Computed values

1. aqueous Zn–Te oxidation reaction between Br<sub>2</sub> and the Zn(OH)(H<sub>2</sub>O)<sub>2</sub>–TeH molecular cluster model of ZnTe, extra explicit H2O: 3, etchant: 1 mol/L, reaction type: multistep oxidation: ωB97M-V/SMD//B3LYP-D4 (remark: this method missed its lab check; the vibrations don't confirm a saddle; includes the metal's uptake of water; the metal may hold too few waters) Gibbs energy of the fourth transition state relative to the separated reactants (Zn-Br forms and Zn-Te breaks, 25 °C) -149.9 kJ/mol